Crystal; Space group; Method; Remark; ΔEf [eV per atom]
InGaNAs; Pmm2, No. 25; SCAN; doubtful: it includes the strain energy of another functional's geometry; -0.05